DFT results

Calculations on orthorhombic Cd5MgS4Te2 (space group Pmm2, no. 25) with PET-OMAD-S (machine-learned potential) yield a bulk modulus of 51 GPa.